{"formula": "Ge1 Ru2 Si1 Y1", "sg": "I4mm", "case": "(001) biaxial strain, ε = +2%", "xc": "rMS-RPBEl", "remark": "doubtful: the average over energy may be far from the value at the Fermi level itself, and can even change the other way", "DOS within ~0.2 eV of E_F [states/eV per atom]": 0.465}
{"formula": "ε-Ag₃Sn", "sg": "Pmmn", "case": "+1.5% axial strain in the [010] direction", "xc": "r2SCAN+SOC", "DOS within ~0.2 eV of E_F [states/eV per atom]": 0.249, "energy relative to the unstrained structure [meV atom⁻¹]": 1.004, "uniaxial stress (+ tensile, − compressive) [GPa]": 0.927}